DFT results

At the MACE-MPA-0 (machine-learned potential) level, MgInAl10 [C2/m] shows a VRH shear modulus G of 21.22 GPa, a Young's modulus (Voigt–Reuss–Hill average) of 57.94 GPa, a highest zone-center phonon frequency of the computed cell of 274.6 cm-1, an InAl₅–MgAl₅ mixing energy (C2/m endmembers as reference) of -2.061 meV atom⁻¹, a Poisson's ratio (Hill) of 0.365 and an isotropic aggregate VP of 5.592 km s⁻¹.